Simulation summary

PBEsol+DMFT at 600 K with a fixed double counting, paramagnetic run on tetragonal SrLuCuFeO5 (P4mm, #99), double counting: fixed, kelvin: 600 finished: DMFT-calculated electronic gap of the paramagnet = 0.0 eV, largest long-time local moment (z component, paramagnetic DMFT) = 4.0 μB, largest unscreened (instantaneous) local moment along one axis within DMFT = 4.09 μB
r2SCAN+U run on Li2Co3F12 (P1) (remark: the magnetic order is undecided) finished: maximum atomic magnetic moment μ_max = 3.09 μB, μ0M = 0.07 T, energy of the lowest non-ferromagnetic order relative to the ferromagnetic state = -40 meV per magnetic atom
PBE run on HfZrRe4 (P-3m1) finished: magnetic moment = 0.00 Bohr magnetons per atom
r2SCAN run on hexagonal barium difluoride (P-62m, #189) finished: heat of formation = -4.16 eV per atom [experiment: BaF2 (Fm-3m): formation enthalpy -287 kcal/mol, or -4.15 eV/atom (298 K)]
r2SCAN run on CmNi2GeP (I4mm) finished: D_calc = 10.17 g/cm³, decomposition energy ΔEd (compound minus competing phases) = -5 meV/atom, E_coh = 4.91 eV per atom, N(EF) = 0.41 per eV per atom
r2SCAN+U run on γ-iron(II) orthosilicate finished: K0 = 200 GPa [experiment: bulk modulus 197 GPa (spinel, isothermal)]
r2SCAN+rVV10 run on rhombohedral CrSiSe3 (R-3, #148) finished: heat of formation = -0.67 eV per atom
HSE06 run on Li2Ti2WOF14 (Cc) finished: computed Eg = 4.86 eV
r2SCAN+rVV10 run on tetragonal TlZr2N2 (I4/mmm, #139) finished: cell volume per atom = 16.5 Å3/atom
r2SCAN run on cubic NaEu2ReH6 (Fm-3m, #225) finished: magnetic moment = 1.40 Bohr magnetons per atom
PBE run on tetragonal Mn2ZnGa (P4/mmm, #123) finished: cell volume per atom = 13.4 Å3/atom
HSE06 run on monoclinic AlSi2P5 (Cc, #9) finished: computed Eg = 0.00 eV